Computed values

r2SCAN predicts that MoPd2Ge3 (Pmc21) has a real part of the dielectric function at 633 nm of 8.4 and an imaginary relative permittivity (2nk) at 633 nm of 22.

r2SCAN gives Y4NiSeS2 (No. 10) a real part of the dielectric function at 633 nm of 2.4 and an imaginary relative permittivity (2nk) at 633 nm of 7.9.